First-principles data

Q: What does DFT (r2SCAN) give for the (111) surface plane of Mo₃Mn₃B₈ in Pmm2?
A: The surface energy γ is 2.21 J m-2.

Q: What does r2SCAN+rVV10 give for the (11-23) surface plane of Li₃TbTe₃ in R-3?
A: The surface energy γ is 0.41 J m-2.